First-principles data

## CRu2YZn2 (P4/mmm)
LAK results
remark: doubtful: it includes the strain energy of another functional's geometry
ΔHf: -0.29 eV/atom

## CdNa2S4Si (I-42m)
PET-OMAD-S (machine-learned potential) results
ΔHf: -0.92 eV/atom

## Co4Hf3Zn2Zr (C2)
r²SCAN results
ΔHf: -0.29 eV/atom

## Zr4Se2TeS5 (Cm)
LAK results
remark: doubtful: it includes the strain energy of another functional's geometry
ΔHf: -1.61 eV/atom

## MgTiZn2 (Fm-3m)
r²SCAN results
ΔHf: -0.12 eV/atom

## ThCr2Si2-type Fe2HoSi2 (I4/mmm)
PBEsol results
ΔHf: -0.72 eV/atom

## WMo4S5Se5 (Cm), sheet, 1 layer
r2SCAN+D3(BJ) results
ΔHf: -0.80 eV/atom

## As4O4Se3 (Amm2)
r2SCAN+rVV10 results
remark: doubtful: it includes the strain energy of another functional's geometry
ΔHf: -0.43 eV/atom

## ClHOTh (R-3m), atomically thin sheet, 1 layer
r²SCAN results
remark: doubtful: it includes the strain energy of another functional's geometry
ΔHf: -2.58 eV/atom

## Ti3Cu2Al4 (C2/m)
optB88-vdW results
remark: doubtful: it includes the strain energy of another functional's geometry
ΔHf: -0.35 eV/atom

## Cu5Pd6V (Cmmm)
PET-OMat-S (machine-learned potential) results
ΔHf: -0.17 eV/atom

## Hf2NbS8Sn (P2/m)
HSE06+D3(BJ) results
remark: doubtful: it includes the strain energy of another functional's geometry
ΔHf: -1.33 eV/atom

## Co4Ti5W (P4/mmm)
vdW-DF results
remark: doubtful: it includes the strain energy of another functional's geometry
ΔHf: -0.29 eV/atom

## IrPtSn4 (P4/mmm)
BLYP results
remark: doubtful: it includes the strain energy of another functional's geometry
ΔHf: -0.09 eV/atom

## D1a Ni4W
RPA@r2SCAN results
ΔHf: -0.03 eV/atom

## Ge6Hf2Ta (C222)
HSE06 results
remark: doubtful: it includes the strain energy of another functional's geometry
ΔHf: -0.41 eV/atom

## CaAu3Zn3 (P63/m)
SevenNet-0 (machine-learned potential) results
ΔHf: -0.39 eV/atom

## GaMgSc (Pnma)
TM results
remark: doubtful: it includes the strain energy of another functional's geometry
ΔHf: -0.43 eV/atom

## Mo3VSe5Te3 (Pm)
r2SCAN-L results
remark: doubtful: it includes the strain energy of another functional's geometry
ΔHf: -0.54 eV/atom

## TaVMo (P4/nmm)
PBEsol results
ΔHf: -0.08 eV/atom

## Hf2N6NbZr3 (P4mm)
vdW-DF3-opt2 results
remark: doubtful: it includes the strain energy of another functional's geometry
ΔHf: -1.86 eV/atom

## Al3As4BGa2Sb2 (Cm)
PBEsol results
ΔHf: -0.09 eV/atom

## CaMgMo2O12Te2 (P-4)
SOGGA11 results
remark: doubtful: it includes the strain energy of another functional's geometry
ΔHf: -1.60 eV/atom

## In3PSb2 (Cm)
r²SCAN results
ΔHf: -0.25 eV/atom

## Sc5S6 (C2/m)
HSE06 results
remark: doubtful: it includes the strain energy of another functional's geometry
ΔHf: -2.15 eV/atom

## Mo3Nb2Ti (P4/mmm)
PET-OMat-S (machine-learned potential) results
ΔHf: -0.07 eV/atom

## PtTa2W (Ama2)
PET-OMAD-S (machine-learned potential) results
ΔHf: -0.30 eV/atom

## stannite-type Cu2HgSiTe4
BEEF-vdW results
remark: doubtful: it includes the strain energy of another functional's geometry
ΔHf: -0.05 eV/atom

## Bi2Ga3SbSe6Te3 (P31m)
r2SCAN+D3(BJ) results
ΔHf: -0.35 eV/atom

## Al2C2CrNb3 (P3m1)
PBEsol results
ΔHf: -0.46 eV/atom

## Ag2BaGe2 (I4/mmm)
r²SCAN results
ΔHf: -0.36 eV/atom

## SrMgLaIn (F-43m)
PBEsol results
ΔHf: -0.29 eV/atom